Within DFT-HSE06, CdZnTeSe (P3m1) is found to have a calculated min. direct gap of 0.78 eV, a calculated band gap including spin-orbit coupling of 0.48 eV and a calculated Eg^dir (with SOC) of 0.48 eV.
CeRhH (Cmc21) was studied in DFT-r2SCAN, where its net magnetization equals 0.3 Bohr magnetons per atom.